DFT results

Formula, Space group, Theory, Result
Ag2Ti2VO6(PO4), Pna21, HSE06, "calculated smallest direct band-gap energy Eg,dir 3.48 eV"
ordered Rb0.5K0.5TaO3, R3m, HSE06, "calculated smallest direct band-gap energy Eg,dir 3.73 eV"
RuTeSe, Pmn21, r²SCAN, "calculated smallest direct band-gap energy Eg,dir 1.11 eV"
MgSnSb2, I-42d, HSE06, "calculated smallest direct band-gap energy Eg,dir 0.98 eV; volumetric mass density 4.63 g/cm³; energy relative to competing phases 4 meV per atom"